Computed values

the aqueous cleavage of the Si-N bond of Si(NH2)(OH)2-N(SiH3)2 (a cluster model of silicon nitride) by water (3 further explicit waters, in pure water, associative path) was studied in PBE0-D3(BJ)/SMD//B3LYP-D4 (remark: this method missed its lab check; in ωB97M-V/SMD it lies below a neighboring minimum, so is no barrier from that side), where its Gibbs free energy of the second transition state (H transfer) relative to the separated reactants at 25 °C equals 48.8 kJ/mol and its relative Gibbs energy of TS3 (Si-N scission and H transfer, 25 °C, separated reactants = 0) equals 48.2 kJ/mol.

Within ωB97M-V/SMD//B3LYP-D4, the aqueous cleavage of the Si-N bond of Si(OH)2-NH in the ring Si(OH)2NH(SiH2NH) (a cluster model of silicon nitride) by water (3 further explicit waters, in pure water, associative path) (remark: this method missed its lab check; in ωB97M-V/SMD it lies below a neighboring minimum, so is no barrier from that side) is found to have a Gibbs energy change from the separated reactants to transition state 2 (Si–N bond scission accompanied by 3 hydrogen transfers) at 25 °C of 31.4 kJ/mol.

Within ωB97M-V/C-PCM//B3LYP-D4, Si-O scission by HF₂⁻ (aqueous, HSQ cluster model SiH₂(OH)-OSiH₃) (3 further explicit waters, etchant at 1 mol/L, associative path) (remark: this method missed its lab check; no saddle was found, so a constrained structure stands in for it) is found to have a ΔG(separated reactants → TS2) for Si–O bond cleavage with transfer of hydrogen at 25 °C of 41.0 kJ/mol.

the aqueous cleavage of the Ge-H bond of GeH(GeH3)2-H (a cluster model of germanium) by OH⁻ with N(CH3)4⁺ (3 further explicit waters, etchant at 1 mol/L, its parts already together, direct path with no adduct) was studied in PBE0-D3(BJ)/SMD//B3LYP-D4 (remark: this method missed its lab check; in ωB97M-V/SMD it lies below a neighboring minimum, so is no barrier from that side), where its Gibbs free energy of the second transition state (H transfer) relative to the separated reactants at 25 °C equals 102.3 kJ/mol.

the aqueous SiF₃-GeH₃ + OH⁻ reaction (Si–Ge cleavage, SiGe cluster model) (3 further explicit waters, etchant at 1 mol/L, associative path) was studied in ωB97M-V/C-PCM//B3LYP-D4 (remark: this method missed its lab check; in ωB97M-V/SMD it lies below a neighboring minimum, so is no barrier from that side), where its free energy at 25 °C of the second activated complex (2 hydrogen transfers) relative to the sum of the individual reactant free energies equals 9.3 kJ/mol and its free energy ΔG at 25 °C of transition state 5 (transfer of hydrogen) relative to the free reactants equals -59.2 kJ/mol.

Within ωB97M-V/SMD//B3LYP-D4, aqueous Si–N bond cleavage in Si(NH₂)₂F-N(SiH₃)₂ (Si3N4 cluster model) by H2O with the assistance of H₃PO₄ (3 further explicit waters, etchant at 1 mol/L, associative path) (remark: this method missed its lab check; in ωB97M-V/SMD it lies below a neighboring minimum, so is no barrier from that side) is found to have a Gibbs free energy of the second transition state (H transfer) relative to the separated reactants at 25 °C of 5.4 kJ/mol and a free energy ΔG at 25 °C of transition state 5 (transfer of hydrogen) relative to the free reactants of -51.9 kJ/mol.

SiO₂ etching by aqueous HF₂⁻ plus NH₄⁺ (cluster Si(OSiH₃)(OH)₂-OSiH₃, Si-O bond broken) (3 further explicit waters, etchant at 1 mol/L, its parts already together, associative path) was studied in ωB97M-V/SMD//B3LYP-D4 (remark: this method missed its lab check; in ωB97M-V/SMD it lies below a neighboring minimum, so is no barrier from that side), where its Gibbs free energy of the second transition state (H transfer) relative to the separated reactants at 25 °C equals 36.6 kJ/mol and its free energy at 25 °C of the third activated complex (cleavage of the Si-O bond) with the separated reactants taken as zero equals 36.3 kJ/mol.

Within PBE0-D3(BJ)/SMD//B3LYP-D4, the reaction of the F⁻ anion with the silicon nitride model compound Si(NH₂)₃-NHSi(OH)₃ to break the Si–N bond under aqueous conditions (3 further explicit waters, etchant at 1 mol/L, associative path) (remark: this method missed its lab check; in ωB97M-V/SMD it lies below a neighboring minimum, so is no barrier from that side) is found to have a Gibbs free energy of the second transition state (H transfer) relative to the separated reactants at 25 °C of 34.6 kJ/mol and a fourth transition-state free energy with respect to infinitely separated reactants (hydrogen transfer, 25 °C) of 27.5 kJ/mol.

Within PBE0-D3(BJ)/SMD//B3LYP-D4, aqueous Si-O bond rupture in the SiF₃-OSi(NH₂)₃ cluster model of Si oxynitride with OH⁻ as the etching species (3 further explicit waters, etchant at 1 mol/L, associative path) (remark: this method missed its lab check; in ωB97M-V/SMD it lies below a neighboring minimum, so is no barrier from that side) is found to have a free energy at 25 °C of the second activated complex (2 hydrogen transfers) relative to the sum of the individual reactant free energies of 7.7 kJ/mol, a free energy of the Si–O bond-forming transition state TS3 relative to the isolated reactants at 25 °C of -26.5 kJ/mol and a fourth transition-state free energy with respect to infinitely separated reactants (hydrogen transfer, 25 °C) of -32.6 kJ/mol.

Within ωB97M-V/SMD//B3LYP-D4, the breaking of the Y-O bond in a cluster model of Y₂O₃, YCl₂(H₂O)-OY(OH)₂(H₂O), by aqueous H₂O₂ along a pathway that preserves the latter's O-O bond (3 further explicit waters, etchant at 1 mol/L, a path on which the metal first binds the new group) (remark: this method missed its lab check; in ωB97M-V/SMD it lies below a neighboring minimum, so is no barrier from that side; includes the metal's uptake of water; the metal may hold too few waters; forms with a further bridge, which can be much lower, were left out) is found to have a Gibbs free energy of the second transition state (H transfer) relative to the separated reactants at 25 °C of -84.6 kJ/mol.

the aqueous cleavage of the Si-Si bond of SiH-Si across the dimer of a nine-atom cage cut from Si(100) and capped with H (a cluster model of silicon) by HF (3 further explicit waters, etchant at 1 mol/L, direct path with no adduct) was studied in LC-ωPBE-D3(BJ)/SMD//B3LYP-D4 (remark: this method missed its lab check; in ωB97M-V/SMD it lies below a neighboring minimum, so is no barrier from that side), where its Gibbs free energy of the second transition state (H transfer) relative to the separated reactants at 25 °C equals 101.1 kJ/mol.

Si-Cl cleavage by H2O(l) in SiCl₂(OH)-Cl (3 further explicit waters, in pure water, associative path) was studied in r²SCAN-D4/SMD//B3LYP-D4 (remark: this method missed its lab check; in ωB97M-V/SMD it lies below a neighboring minimum, so is no barrier from that side), where its Gibbs free energy of the second transition state (H transfer) relative to the separated reactants at 25 °C equals 6.5 kJ/mol.

Within ωB97M-V/C-PCM//B3LYP-D4, Si(OH)₂F–OSi(OH)₃ + H2O (aqueous Si–O cleavage assisted by H₃PO₄, SiO₂ cluster model) (3 further explicit waters, etchant at 1 mol/L, associative path) (remark: this method missed its lab check; in ωB97M-V/SMD it lies below a neighboring minimum, so is no barrier from that side) is found to have a free energy at 25 °C of the second activated complex (2 hydrogen transfers) relative to the sum of the individual reactant free energies of 47.6 kJ/mol and a free energy at 25 °C of the third activated complex (cleavage of the Si-O bond) with the separated reactants taken as zero of 46.8 kJ/mol.

Si–N bond cleavage by HF together with H₃O⁺ in the silicon nitride cluster model Si(OH)F₂-NHSiH₃ in aqueous solution (3 further explicit waters, etchant at 1 mol/L, its parts already together, associative path) was studied in ωB97M-V/C-PCM//B3LYP-D4 (remark: this method missed its lab check; in ωB97M-V/SMD it lies below a neighboring minimum, so is no barrier from that side), where its free energy at 25 °C of the second activated complex (2 hydrogen transfers) relative to the sum of the individual reactant free energies equals 21.2 kJ/mol.

acid hydrolysis of the Ge–O bond in Ge(OH)₃-OSiH₃ (a cluster model of SiGe oxide) with aqueous H₃O⁺ (3 further explicit waters, etchant at 1 mol/L, associative path) was studied in LC-ωPBE-D3(BJ)/SMD//B3LYP-D4 (remark: this method missed its lab check; in ωB97M-V/SMD it lies below a neighboring minimum, so is no barrier from that side; probably too high, as the hydronium must stay beside the bond), where its Gibbs free energy of the second transition state (H transfer) relative to the separated reactants at 25 °C equals 56.6 kJ/mol.

the aqueous Si(NH₂)₃-NHCH₃ + F⁻ reaction (Si–N cleavage, SiCN cluster model) (3 further explicit waters, etchant at 1 mol/L, associative path) was studied in DLPNO-CCSD(T)/CBS//B3LYP-D4 plus ωB97M-V/SMD solvation (remark: this method missed its lab check; in ωB97M-V/SMD it lies below a neighboring minimum, so is no barrier from that side), where its Gibbs free energy of the second transition state (H transfer) relative to the separated reactants at 25 °C equals 53.8 kJ/mol.